DFT results

With DFT-LDA, we obtain for the (010) face of BaSe2 in C2/c (12.0-Å-thick slab) a conduction band minimum below the vacuum level of 3.43 eV.
Calculations on the (010) face of ordered Ge0.5Si0.5O2 in P21/c (8.7-Å-thick slab) with HSE06@PBE yield a conduction band minimum below the vacuum level of 5.20 eV.
Calculations on a thin film exposing the (110) face of SnPtTe4 (~11 Å slab cut parallel to {100} of the cubic parent structure, with Hf occupying the outermost Pt sites) with r²SCAN yield a conduction band minimum below the vacuum level of 4.66 eV.
Calculations on the (10-10) face of Na2LiF3 in P-3m1 (5.5-Å-thick slab) with HSE06@PBE yield a conduction band minimum below the vacuum level of 1.51 eV.
Calculations on a two-dimensional crystal of PbSnO2 in P21/m (N = 2 layers) with rev-vdW-DF2 yield a conduction band minimum below the vacuum level of 3.01 eV.
With DFT-LDA, we obtain for the (10-10) face of wurtzite CdSe (7.6-Å-thick slab) a conduction band minimum below the vacuum level of 4.75 eV. Experimentally, CdSe (wurtzite, P63mc) has an electron affinity of 4.95 eV (300 K).
Calculations on the (11-20) face of ordered CdSe0.5Te0.5 in R3m (8.9-Å-thick slab) with PBE+D3 yield a conduction band minimum below the vacuum level of 4.02 eV.
Calculations on the (100) face of beta-GaAlO3 (5.8-Å-thick slab) with rSCAN yield a conduction band minimum below the vacuum level of 3.45 eV.
With GGA-PBEsol, we obtain for the (010) face of ordered Sc0.8In0.2N in Immm (6.8-Å-thick slab) a conduction band minimum below the vacuum level of 3.21 eV.
With PBE+D3(BJ), we obtain for the (010) surface of In2GaP2As in Imm2 (6.2 Å film) a conduction band minimum below the vacuum level of 4.62 eV.
Calculations on the (11-20) face of SnSi2CGe2 in P3m1 (3.8-Å-thick slab) with GGA-PBEsol yield a conduction band minimum below the vacuum level of 4.35 eV.
With r²SCAN, we obtain for the (10-10) face of hexagonal diamond Sn (H-capped slab of thickness 8.0 Å) a conduction band minimum below the vacuum level of 3.75 eV.